DFT results

compound; case; functional; remark; result
gas-phase reaction WCl5 + cyclo[OSiH2OSiH2] → W(OSiH2OSiH2Cl)Cl4; "second reactant: a molecular model of a siloxane ring of two Si; surface modeled: silica"; PW6B95-D3(BJ)//ωB97X-D3(BJ); "not checked against measurements; strong spin-orbit coupling is left out"; doublet TS enthalpy relative to isolated reactants (T = 298 K) -57.2 kJ/mol
gas-phase reaction Co(tmeda)Cl2 → Co(CH3N(CH2)CH2CH2N(CH3)CH3)Cl + HCl; tmeda: tetramethylethylenediamine; rev-vdW-DF2//ωB97M-V; "the same calculation in ωB97M-V missed its lab check on main-group barriers; the saddle lies below the separated products; a bond opens before this saddle, over an unknown barrier"; ΔH‡_298 (single step) 190.9 kJ/mol
gas-phase reaction GaH2(NHtBu) → GaH2(NH2) + Me2C=CH2; -; ωB97M(2)//PBE0-D3(BJ); not checked against measurements; ΔH^‡(298 K), single step 312.7 kJ/mol
the gas-phase reaction SnCl2 + HF → SnFCl + HCl; -; ωB97M-V//PBE0-D3(BJ); "not checked against measurements; the saddle lies below the separated products; the reactants first form a complex; the barrier from the reactants' complex may be much higher"; "enthalpy of activation, ΔH‡, at T = 298 K for a single step, with separated reactants as the zero of enthalpy -7.5 kJ/mol; Gibbs free energy of activation at 298 K and 1 bar (one step, relative to separated reactants) 32 kJ/mol; Gibbs free energy of activation at 500 K and 1 bar (one step, relative to separated reactants) 60 kJ/mol; Gibbs free energy of activation at 700 K and 1 bar (one step, relative to separated reactants) 88 kJ/mol"